Simulation summary

InP, interstitial N
functional: DD-RSH-CAM
distance from the N atom to its nearest neighbour, P (charge +1): 1.68 Å
distance from the N atom to its nearest neighbour, P (charge 0): 1.62 Å